Computed values

| Crystal | Symmetry | Case | Method | Remark | Result |
|---|---|---|---|---|---|
| TaPd2Cu | P4/mmm | - | hybrid DFT (HSE06) | doubtful: it includes the strain energy of another functional's geometry | formation energy -0.3 eV per atom |
| As2Cd2Sr | P-3m1 | - | hybrid DFT (HSE06) | - | calculated band gap 0.9 eV |
| NbAl2Co | Fmmm | - | DFT (PBEsol) | - | density of states within about 0.4 eV of the Fermi level 1.088 states/eV per atom; spin polarisation near the Fermi level -9.83 %; largest spin moment on one atom 0.530 μB; energy of mixing from NbAl3 and NbCo3 in the I4/mmm structure 209.7 meV/atom |
| Sc3Te4 | C2/m | (001) surface, 6.3 Å film | DFT (PBEsol) | - | work function 4.9 eV |
| C7GeSi6Sn2 | R3m | neutral germanium-on-carbon antisite defect (site 7 of 7), 48-site supercell, all Δμ = 0 relative to the elemental phases | hybrid DFT (HSE06) | doubtful: it includes the strain energy of another functional's geometry | formation energy 1.5 eV |
| Co2NiRb2S4 | Fmmm | neutral nickel vacancy, 36-site supercell, all Δμ = 0 relative to the elemental phases | PET-OMat-S (machine-learned potential) | - | formation energy 1.7 eV |
| Ag5LaZn7 | C2 | neutral silver vacancy (site 1 of 3), 26-site supercell, all Δμ = 0 relative to the elemental phases | hybrid DFT (HSE06) | doubtful: it includes the strain energy of another functional's geometry | formation energy 0.1 eV |
| Zr4MoIr3 | I4/mmm | - | hybrid DFT (HSE06) | - | density of states within about 0.4 eV of the Fermi level 0.324 states/eV per atom |
| YbNiGa | Pnma | (001) surface, 11.0 Å film | DFT (PBEsol) | - | surface energy 1.5 J/m² |
| C6Nb2Ta3V | P3m1 | titanium at the tantalum position (site 2 of 3), 1 of 12 replaced | DFT (r2SCAN) | - | lattice constant a 3.130 Å; lattice constant c 15.25 Å; mean distance from the doped site to its 6 nearest neighbours 2.202 Å; change in volume per atom -0.321 % |
| C2GeInSc4 | P-6m2 | - | DFT (PBEsol) | - | elastic constant C33 201.6 GPa; elastic constant C44 54.19 GPa; Poisson's ratio (Hill average) 0.227; longitudinal speed of sound in a polycrystal 6.263 km/s; transverse speed of sound in a polycrystal 3.723 km/s; elastic Debye temperature 476.0 K |
| C5Ta3TiV | I4mm | - | DFT (PBEsol) | - | lowest optical phonon at the zone centre (negative if imaginary) 96.11 cm⁻¹ |
| (1 0 0)-oriented As4GeSnZn2 surface | I-4 | film thickness 8.6 Å | r²SCAN+D3(BJ) | - | ionization potential 5.1 eV |
| C3Cr2NTi2 | R-3m | - | DFT (r2SCAN) | - | lattice constant a 2.946 Å; lattice constant c 28.77 Å; density 5.751 g/cm³; mean distance to the nearest neighbour 2.057 Å; shortest distance between two atoms 2.010 Å |
| (1 0 1)-oriented O4OsRb2 surface | I-42m | film thickness 15.2 Å | hybrid DFT (HSE06) | - | calculated smallest direct gap 2.463 eV |
| Cu3La2Pt | Fmmm | silver at the platinum position, 1 of 6 replaced | SevenNet-0 (machine-learned potential) | - | substitution energy 1.5 eV |